First-principles data

Crystal & Space group & System & Method & Result \\
\hline
Nb6Ti2Zr & C2/m & (110) surface, slab thickness = 8.3 Å & r2SCAN & ⟨dNN⟩ 2.617 angstrom; slab thickness between the outermost nuclei 7.127 angstrom; closest atom–atom distance 2.512 angstrom \\
IrCuS2 & P21/m & (110) surface, slab thickness = 12.2 Å & r2SCAN & valence band maximum below the vacuum level 5.4 eV \\